Calculated properties

With LDA+SOC, we obtain for VTi (space group Cmmm) (lattice fixed to that of TiNb) a magnetic moment of 0.0 μ_B/atom. Calculations on PbV4O8 (space group C2/m) with DFT (r2SCAN) yield a magnetic moment of 0.1 μ_B/atom. Calculations on MnS (space group I-4m2) with AM05 yield a magnetic moment of 0.0 μ_B/atom. Calculations on V2BaNaF11 (space group I4/m) with PBE+U yield a magnetic moment of 0.0 μ_B/atom. Calculations on TiSiN (space group I4_1md) (biaxially strained by -0.8% in the (001) plane) with DFT (PBE) yield a magnetic moment of 0.1 μ_B/atom. Calculations on MnPSe3 (space group R-3) (at 8 GPa) with rev-vdW-DF2 yield a magnetic moment of 0.0 μ_B/atom. Calculations on Al3CuNiCo (space group Pm) (-2.25% biaxial strain in (010), no Poisson relaxation) with DFT (PBEsol) yield a magnetic moment of 0.1 μ_B/atom. Calculations on VTiO4 (space group I-4m2) (biaxially strained by +2.4% in the (001) plane) with DFT-LDA yield a magnetic moment of 0.1 μ_B/atom. Calculations on Al2CoF9 (space group Cmcm) with DFT (r2SCAN) yield a magnetic moment of 0.0 μ_B/atom. With DFT-LDA, we obtain for SnVTe4 (space group P3m1) (FM) a magnetic moment of 0.2 μ_B/atom. With PBE+rVV10L, we obtain for NiO (space group Fm-3m) (remark: not the ground state) a magnetic moment of 0.9 μ_B/atom. Calculations on VMoNb2O8 (space group Cmm2) with DFT (r2SCAN) (remark: not the ground state) yield a magnetic moment of 0.2 μ_B/atom.